Calculated properties

Cs2KRbSe2 [P-4m2] by HSE03+SOC (remark: without LO-TO splitting) => maximum zone-center phonon frequency (no LO-TO splitting) 106 cm-1
VCu₃ [Fm3̄m] by r²SCAN (remark: without LO-TO splitting) => maximum zone-center phonon frequency (no LO-TO splitting) 265 cm-1
Zr₁₀AgAu [C2/m] by GGA-PBEsol (remark: without LO-TO splitting) => maximum zone-center phonon frequency (no LO-TO splitting) 191 cm-1
Ag₂YBiTe₄ [P2/m] by GGA-PBEsol (remark: without LO-TO splitting) => maximum zone-center phonon frequency (no LO-TO splitting) 153 cm-1
SrPdO₃ [C2/m] by r²SCAN (remark: without LO-TO splitting) => maximum zone-center phonon frequency (no LO-TO splitting) 619 cm-1
LiBaInBi₂ [I4̄m2] by PET-OMat-S (machine-learned potential) (remark: without LO-TO splitting) => maximum zone-center phonon frequency (no LO-TO splitting) 216 cm-1
MgIn₂SnAs₄ [I4̄2m], under biaxial strain of +1.5% in the (001) plane by CHGNet 0.3.0 (machine-learned potential) (remark: without LO-TO splitting) => maximum zone-center phonon frequency (no LO-TO splitting) 206 cm-1
MgRuCoSi [F-43m] by GGA-PBEsol (remark: without LO-TO splitting) => maximum zone-center phonon frequency (no LO-TO splitting) 380 cm-1
HfZrSe₃Te [P3m1] by rev-vdW-DF2 (remark: without LO-TO splitting) => maximum zone-center phonon frequency (no LO-TO splitting) 250 cm-1
In3AlSb4 [R3m] by PET-MAD-S 1.6 (machine-learned potential) (remark: without LO-TO splitting) => maximum zone-center phonon frequency (no LO-TO splitting) 308 cm-1
IrPTe [P2₁3] by GGA-PBEsol (remark: without LO-TO splitting) => maximum zone-center phonon frequency (no LO-TO splitting) 381 cm-1
SrMgNBr [R3̄m] by GGA-PBEsol (remark: without LO-TO splitting) => maximum zone-center phonon frequency (no LO-TO splitting) 499 cm-1
HfZr4 [Immm], +2% biaxial strain in the (010) plane, other dimensions held by GGA-PBEsol (remark: without LO-TO splitting) => maximum zone-center phonon frequency (no LO-TO splitting) 160 cm-1
YRu₂Cu₂C [P4/mmm] by GGA-PBEsol (remark: without LO-TO splitting) => maximum zone-center phonon frequency (no LO-TO splitting) 519 cm-1
Cd₂Hg₃SSe₄ [R3m] by GGA-PBEsol (remark: without LO-TO splitting) => maximum zone-center phonon frequency (no LO-TO splitting) 251 cm-1
Cu₂ZnSiSSe₃ [Cm], biaxially strained by +1.6% in the (001) plane, cell otherwise fixed by PET-OMat-S+D3(BJ) (machine-learned potential) (remark: without LO-TO splitting) => maximum zone-center phonon frequency (no LO-TO splitting) 436 cm-1